* Hf(NEtMe)4 adsorbed on amorphous InGaZnO4 with 6.9 OH per nm², coverage 0.43 per nm², reacted: HfC12H33N4 (with H from the surface, on Ga and O): HSE06-D3//r2SCAN+rVV10 (remark: not checked against measurements; one small patch, and a learned potential made the glass; the surface is metastable, as it has a lower form; other products may be lower) reaction energy for chemisorption from the gas, with reaction at the surface (negative = exothermic) -3.56 eV